Compound, Space group, Case, Theory, Result
TaHfS2Se2, No. 10, "ultrathin sheet, 2-layer", rev-vdW-DF2, DOS within ~0.2 eV of EF 0.360 states/eV per atom
(10-10)-oriented Ga3RuSr2 surface, No. 194, 14.9-Å-thick slab, HSE, DOS within ~0.2 eV of EF 0.428 states/eV per atom
(100)-oriented Ir2TaScCa surface, No. 119, 4.3-Å-thick slab, optB88-vdW, DOS within ~0.2 eV of EF 1.086 states/eV per atom
(001)-oriented Cu8Co surface, No. 139, 7.1-Å-thick slab, HSE12s, DOS within ~0.2 eV of EF 0.274 states/eV per atom; spin polarization near the Fermi level 3.04 %; largest local magnetic moment (spin contribution) 2.014 Bohr magnetons
(110)-oriented AlPd2Y3 surface, No. 123, 7.3-Å-thick slab, MS-B86bl, DOS within ~0.2 eV of EF 0.594 states/eV per atom
Ga2Sn2Bi, I4/mmm, -, WC, DOS within ~0.2 eV of EF 0.553 states/eV per atom
AgPdZr, No. 107, -, rev-vdW-DF2, DOS within ~0.2 eV of EF 0.493 states/eV per atom; ⟨vF⟩ 4.412 10⁵ m/s
Nb2Hf2CN3, No. 10, -, r²SCAN, DOS within ~0.2 eV of EF 0.380 states/eV per atom
Ta5W4Zn, -, "(101) film, about 13 Å thick ({510} on the underlying cubic axes), with V for the outermost Ta", r²SCAN, DOS within ~0.2 eV of EF 0.631 states/eV per atom; spin polarization near the Fermi level 12.19 %; largest local magnetic moment (spin contribution) 2.323 Bohr magnetons
Sr2Sb2Te, -, "(101) slab, thickness: approx. 12 Å, indexing: ordered cell", vdW-DF3-opt1, DOS within ~0.2 eV of EF 0.109 states/eV per atom
PtSeTe, No. 11, -, HSE12, DOS within ~0.2 eV of EF 0.213 states/eV per atom
IrMnCaGe2, No. 119, -, v2-sregTM, DOS within ~0.2 eV of EF 0.305 states/eV per atom; spin polarization near the Fermi level 2.20 %; largest local magnetic moment (spin contribution) 2.877 Bohr magnetons